Simulation summary

Compound & System & Method & Remark & Result \\
\hline
diffusion of Cl through the fcc Cu lattice & - & DFT (r2SCAN) & this method missed its lab check & activation enthalpy of diffusion, including any defect formation enthalpy 1.44 eV \\
oxygen diffusing along a symmetric Σ3 (111)[1$\bar{1}$0] tilt grain boundary in BCC molybdenum & - & DFT (r2SCAN) & this method missed its lab check & total activation energy for diffusion along [1$\bar{1}$0] 1.64 eV; total activation energy for diffusion along [11$\bar{2}$] 1.65 eV \\
Ru diffusion along the coincidence-site-lattice interface between Cu(111) and Ti(0001) & commensurate 4:3 supercell, rotated 30°, with Ti strained -0.6%/-0.6% & RPBE & the same calculation in r2SCAN missed its lab check; an idealized interface; metastable, as the host can rebuild around the defect & total activation energy for diffusion along [$\bar{1}$01] 1.42 eV; total activation energy for diffusion along [1$\bar{2}$1] 1.42 eV \\
B diffusion along the coincidence interface of Rh(111) with Si-terminated 3C-SiC(111) & matched at 4:3 surface cells, rotated by 30°, SiC strained by 0.7% and 0.7% & DFT-PBEsol & the same calculation in r2SCAN missed its lab check; an idealized interface & total activation energy for diffusion along [$\bar{1}$01] 1.63 eV; total activation energy for diffusion along [1$\bar{2}$1] 1.63 eV; change in diffusion activation energy from bulk to boundary (direction of lowest activation energy) -0.68 eV; activation energy in the easiest direction minus the bulk value, plus the segregation energy -0.95 eV \\
Si migration along the hcp Ru (11$\bar{2}$4)[1$\bar{1}$00] symmetric tilt GB & - & DFT (r2SCAN) & this method missed its lab check & total activation energy for diffusion along [1$\bar{1}$00] 2.69 eV; total activation energy for diffusion along [22$\bar{4}$$\bar{3}$] 2.22 eV; change in diffusion activation energy from bulk to boundary (direction of lowest activation energy) -2.10 eV; activation energy in the easiest direction minus the bulk value, plus the segregation energy -3.27 eV \\
Mo diffusion along the coincidence interface of Ru(0001) with Ti-terminated TiN(111) & 16:13 coincidence cell, rotation angle 13.9°, TiN strained by 0.3% and 0.3% & DFT (r2SCAN) & this method missed its lab check; an idealized interface & total activation energy for diffusion along [2$\bar{1}$$\bar{1}$0] 4.20 eV; total activation energy for diffusion along [01$\bar{1}$0] 4.20 eV; change in diffusion activation energy from bulk to boundary (direction of lowest activation energy) -1.06 eV; activation energy in the easiest direction minus the bulk value, plus the segregation energy -1.17 eV \\
C diffusion along the coincidence interface of Mo(110) with bcc Ta(110) & matched at 9:8 surface cells, rotated by 19.5°, Ta strained by 1.1% and 1.1% & DFT (r2SCAN) & this method missed its lab check; an idealized interface; metastable, as the host can rebuild around the defect; the defect probably lies lower away from the interface; an atom of the conductor has entered the other material & total activation energy for diffusion along [$\bar{1}$11] 1.39 eV; total activation energy for diffusion along [1$\bar{1}$2] 1.39 eV; change in diffusion activation energy from bulk to boundary (direction of lowest activation energy) 0.07 eV; activation energy in the easiest direction minus the bulk value, plus the segregation energy -1.34 eV \\
H diffusion along the coincidence interface of Ir(111) with O-terminated α-quartz SiO2(0001) & matched at 13:4 surface cells, rotated by 13.9°, SiO2 strained by -0.4% and -0.4% & DFT (r2SCAN) & this method missed its lab check; an idealized interface & total activation energy for diffusion along [$\bar{1}$01] 0.77 eV; total activation energy for diffusion along [1$\bar{2}$1] 0.77 eV; change in diffusion activation energy from bulk to boundary (direction of lowest activation energy) 0.47 eV; activation energy in the easiest direction minus the bulk value, plus the segregation energy -1.90 eV \\
Co diffusion in bulk fcc Ir & - & RPBE & the same calculation in r2SCAN missed its lab check & activation enthalpy of diffusion, including any defect formation enthalpy 3.81 eV \\
antimony grain-boundary diffusion along the CSL Σ5 (310)[001] symmetric tilt boundary in face-centred cubic rhodium & - & RPBE & the same calculation in r2SCAN missed its lab check & total activation energy for diffusion along [1$\bar{3}$0] 1.57 eV \\
diffusion of Te through the fcc Ag lattice & - & RPBE & the same calculation in r2SCAN missed its lab check & activation enthalpy of diffusion, including any defect formation enthalpy 0.99 eV \\
Cl diffusion along the Σ5 (310)[001] symmetric tilt grain boundary in bcc W & - & DFT-PBEsol & the same calculation in r2SCAN missed its lab check & total activation energy for diffusion along [001] 1.14 eV; total activation energy for diffusion along [1$\bar{3}$0] 1.14 eV; change in diffusion activation energy from bulk to boundary (direction of lowest activation energy) -2.89 eV; activation energy in the easiest direction minus the bulk value, plus the segregation energy -4.76 eV \\